| crystal | symmetry | method | max. polar LO freq. [cm-1] |
|---|---|---|---|
| monoclinic F7NbSr | #11 | DFT (r2SCAN) | 686 |
| monoclinic F2O3Os | #14 | r2SCAN and r2SCAN+rVV10 | 1035 |
| Sr2ScF7 | P21/c | DFT (r2SCAN) | 538 |
| La2TeS2 | P-3m1 | r2SCAN and r2SCAN+rVV10 | 300 |